Ni (space group Fm-3m), no spin
functional: DFT (PBE)
remark: doubtful: it includes the strain energy of another functional's geometry
total energy relative to the FM-initialised calculation: 57.72 meV per Ni atom